{"compound": "Ru2Pt", "space_group": "No. 139", "method": "PBEsol+DMFT", "long-time d-shell moment in the paramagnet (maximum over sites) [μB]": 0.097, "instantaneous d-shell moment (maximum over sites) [μB]": 1.597, "ratio of the quasiparticle effective mass to the band mass": 1.172}
{"compound": "LaPd2Si", "space_group": "No. 166", "method": "PBEsol+DMFT", "long-time d-shell moment in the paramagnet (maximum over sites) [μB]": 0.010, "instantaneous d-shell moment (maximum over sites) [μB]": 0.740, "ratio of the quasiparticle effective mass to the band mass": 1.011}
{"compound": "Ca2Rh3As", "space_group": "No. 166", "system": "-1% biaxial strain in the (0001) plane", "method": "PBEsol+DMFT", "long-time d-shell moment in the paramagnet (maximum over sites) [μB]": 0.054, "instantaneous d-shell moment (maximum over sites) [μB]": 1.091, "ratio of the quasiparticle effective mass to the band mass": 1.119}
{"compound": "Mg2NiAg", "space_group": "No. 123", "method": "PBEsol+DMFT", "long-time d-shell moment in the paramagnet (maximum over sites) [μB]": 0.080, "instantaneous d-shell moment (maximum over sites) [μB]": 0.856, "ratio of the quasiparticle effective mass to the band mass": 1.173}
{"compound": "TiTaPtAl5", "space_group": "No. 123", "method": "PBEsol+DMFT", "long-time d-shell moment in the paramagnet (maximum over sites) [μB]": 0.392, "instantaneous d-shell moment (maximum over sites) [μB]": 1.645, "ratio of the quasiparticle effective mass to the band mass": 1.153}
{"compound": "V3S2", "space_group": "No. 139", "system": "at 3 GPa", "method": "PBEsol+DMFT", "long-time d-shell moment in the paramagnet (maximum over sites) [μB]": 0.174, "instantaneous d-shell moment (maximum over sites) [μB]": 1.837, "ratio of the quasiparticle effective mass to the band mass": 1.260}
{"compound": "La3Fe6SiGe2", "space_group": "No. 12", "method": "PBEsol+DMFT", "long-time d-shell moment in the paramagnet (maximum over sites) [μB]": 1.278, "instantaneous d-shell moment (maximum over sites) [μB]": 2.084, "ratio of the quasiparticle effective mass to the band mass": 3.157}
{"compound": "TiAuAl", "space_group": "No. 216", "method": "PBEsol+DMFT", "long-time d-shell moment in the paramagnet (maximum over sites) [μB]": 0.004, "instantaneous d-shell moment (maximum over sites) [μB]": 1.638}
{"compound": "BaVNiP2", "space_group": "No. 119", "method": "PBEsol+DMFT", "long-time d-shell moment in the paramagnet (maximum over sites) [μB]": 0.761, "instantaneous d-shell moment (maximum over sites) [μB]": 1.990, "ratio of the quasiparticle effective mass to the band mass": 1.685}
{"compound": "Y2RhAgAl4", "space_group": "No. 38", "method": "PBEsol+DMFT", "long-time d-shell moment in the paramagnet (maximum over sites) [μB]": 0.016, "instantaneous d-shell moment (maximum over sites) [μB]": 1.146, "ratio of the quasiparticle effective mass to the band mass": 1.010}
{"compound": "HfNbCN", "space_group": "R3m", "method": "PBEsol+DMFT", "long-time d-shell moment in the paramagnet (maximum over sites) [μB]": 0.086, "instantaneous d-shell moment (maximum over sites) [μB]": 1.644, "ratio of the quasiparticle effective mass to the band mass": 1.065}
{"compound": "NbS2", "space_group": "No. 12", "method": "PBEsol+DMFT", "long-time d-shell moment in the paramagnet (maximum over sites) [μB]": 0.150, "instantaneous d-shell moment (maximum over sites) [μB]": 1.675, "ratio of the quasiparticle effective mass to the band mass": 1.113}